Calculated properties

PBEsol+U run on tetragonal NiO (101) surface in #131, 4.9 Å thick (remark: doubtful: it includes the strain energy of another functional's geometry) finished: specific surface energy = 1.46 J/m2
MACE-MPA-0+D3(BJ) (machine-learned potential) run on monoclinic HfO4Ti (001) surface in #13, 5.1 Å thick finished: specific surface energy = 1.29 J/m2
PBE run on CuSe2 in Pa-3, (001) surface, 12.0 Å film (remark: doubtful: it includes the strain energy of another functional's geometry) finished: specific surface energy = 0.12 J/m2
MACE-MPA-0+D3(BJ) (machine-learned potential) run on hexagonal GaN (10-10) surface, 13.8 Å thick finished: specific surface energy = 1.90 J/m2
SevenNet-l3i5 (machine-learned potential) run on hcp Fe in P63/mmc, (0001) surface, 15.4 Å film finished: specific surface energy = 1.95 J/m2; vs experiment: Fe (α (bcc), Im-3m): mean surface energy = 2.2 J/m²
PBE+D3(BJ) run on CdHg4ZnSe6 in Cm, (010) surface, 12.8 Å film (remark: doubtful: it includes the strain energy of another functional's geometry) finished: specific surface energy = 0.38 J/m2
SevenNet-0 (machine-learned potential) run on monoclinic Al2N5Sc3 (100) surface in #12, 8.8 Å thick finished: specific surface energy = 2.34 J/m2
PET-MAD-S 1.6 (machine-learned potential) run on RhNiAs in P4/nmm, (001) surface, 12.2 Å film finished: specific surface energy = 1.50 J/m2